{"formula": "theta-Al2O3", "case": "H–F complex (H_{i}–F_{O}), charge -1, spin 1/2, on the O site with 3 Al at a mean 1.83 Å, about C1 symmetry, nucleus: Al with 4 O at 1.78 to 1.83 Å, 2.61 Å from the atom with the most spin", "xc": "DD-PBE0 on HSE06 geometries", "remark": "this charge is never the stable one", "quadrupole coupling eQVzz/h of ²⁷Al [MHz]": 3.95, "net spin on the atom (in its Voronoi cell) [electrons]": 0.184}
{"formula": "wurtzite AlN", "sg": "P63mc", "case": "interstitial N next to interstitial N, charge +1, spin 1/2, about C1 symmetry, nucleus: Al with 4 N at 1.87 to 1.88 Å, 2.76 Å from the atom with the most spin", "xc": "HSE06", "quadrupole coupling eQVzz/h of ²⁷Al [MHz]": 4.95, "field-gradient asymmetry η": 0.72, "net spin on the atom (in its Voronoi cell) [electrons]": 0.011, "net s spin on the atom (in its PAW sphere) [electrons]": 0.003, "net p spin on the atom (in its PAW sphere) [electrons]": 0.005, "net d spin on the atom (in its PAW sphere) [electrons]": 0.002}